First-principles data

According to rev-vdW-DF2 with HSE06 band edges, a Ti_i center in Ga7AlAs8 in F-43m, no. 216 (ordered compound, μ_i set to the pure elements) (remark: a lower state may be missing; not checked against measurements) has a midgap formation energy of 1.68 eV and a most stable charge state with the Fermi level at midgap of 1 e.
According to r2SCAN ΔSCF on r2SCAN+rVV10 geometries, a surface Ti atom (bonded to 6 O; 1.5 Å below the adsorbate-free surface's top heavy atom) beside intact adsorbed HfI4 on hydroxylated anatase TiO2(001) slab with 4.7 terminally bound OH per nm² of surface (coverage = 0.78/nm2) (remark: its lab check passed, but had no case like this; the real surface's full reconstruction is left out; less sure, as electrons probably drifted into a level that the hole pulls down; less sure for a transition metal in a compound) has a Ti 2p3/2 core-level shift with respect to the substrate line of 0.14 eV and a screening component of the substrate-referenced titanium 2p3/2 binding-energy shift of -0.23 eV.
According to RPBE//rev-vdW-DF2, N2 adsorbed on Ir(111) precovered with 2.9 PF3 per nm² (1.03 nm² cell) (remark: the same calculation in rev-vdW-DF2 missed its lab check on clean surfaces) has an adsorption energy (negative values indicate binding) of -0.14 eV and a ΔΔE_ads vs. clean surface (positive = weaker binding) of 0.03 eV.
According to harmonic transition-state theory on RPBE//rev-vdW-DF2, the surface reaction Si2Cl6* → SiCl2SiCl3* + Cl* on the silicon-terminated (111) face of C54-phase TiSi2 at an initial CH3 coverage of 8.8 per nm² (1.36 nm² of surface per periodic cell) (remark: the surface itself rearranges; may include a further rebuilding of the surface; the barrier may be too low, as DFT didn't follow the whole path; may be too fast, as any rise to the separated fragments isn't counted) has a log10 γ (reaction probability per gas-phase collision with the surface, no blocking by the layer, 300 °C) of -28.9.
According to r2SCAN on HSE06 geometries, an Y_Sn center in rutile SnO2 in P4_2/mnm, no. 136 (charge 0, spin 1/2, about Cs symmetry, nucleus: Sn with 6 O at 2.03 to 2.08 Å, 4.96 Å from the atom with the most spin, mean of 2 alike) (remark: the isotropic part lacks core polarization) has an isotropic ¹¹⁹Sn hyperfine coupling constant A_iso of 23.7 MHz and a ¹¹⁹Sn dipolar hyperfine coupling T (A∥ = a_iso + 2T) of -0.41 MHz.
According to RPBE//rev-vdW-DF2, the reaction Rh(C2H4)2(acac)* → Rh(CH3C(O)CHC(CH2)O)(C2H4)2* + H* on Rh(111) precovered with 10.2 H per nm² (1.57 nm² cell, acac: acetylacetonate) (remark: the reactant is unbound in this method, so this means little) has an energy barrier for the surface reaction from the adsorbed initial state of 0.62 eV.
At the CCSD(T)//ωB97X-D3(BJ) level, the vapor-phase ligand metathesis of GeCl4 with SiF4 giving GeCl3F and SiClF3 (remark: not checked against measurements) shows a 298 K reaction enthalpy of 63.8 kJ mol⁻¹.
According to PBEsol ΔSCF on r2SCAN+rVV10 geometries, an N atom (in C5H15N2Sn; bonded to 2 C and Sn, and to Zn of the surface) of the adsorbed product of the step O-H* + SnMe(NMe2)3 → O-SnMe(NMe2)2* + HNMe2 on (0001)-oriented wurtzite-phase ZnO, surface-hydroxylated to 5.6 bridging OH groups/nm² (coverage = 0.92/nm2) (remark: not checked against measurements; the slab has an unscreened polarization field; the product may have lower forms) has a core-level N 1s binding-energy shift (relative to N bonded to 2 C and Sn in gaseous SnMe(NMe2)3) of -1.80 eV.